Computed values

According to r²SCAN, Cd₃Pd₄ [R3̄] has a calculated band gap of 0.00 eV.

At the GW (G0W0@HSE06) level, SnHg₂GeP₄ [I4̄] shows a calculated smallest direct gap of 0.641 eV.

At the GFN1-xTB (tight binding) level, Ge₂C₃ [C2/m] (same cell size and shape as Si₂C₃) shows a calculated band gap of 0.89 eV.

At the HSE06 level, Bi₂Sb₂Se₃Te₃ [R3m] shows a calculated smallest direct gap of 0.517 eV.

According to TASK, C₇H₈N₄S [P2₁] (P = 2 GPa) has a calculated smallest direct gap of 3.156 eV.

At the r²SCAN level, FeLuSr₂O₆ [Fm3̄m] (biaxial ε∥ = -2%, (001) plane) (remark: not the ground state) shows a mean atomic volume of 12.3 Å^3/atom.

At the CHGNet 0.3.0 (machine-learned potential) level, Nb2NiPt [P2/m] (+1.5% biaxial strain in the (001) plane) shows a strain energy of 5.351 meV/atom and an average in-plane normal stress (+ tensile, − compressive) of 1.524 GPa.

According to MS-PBEl, InTi₂N MAX phase has a mean atomic volume of 14.4 Å^3/atom.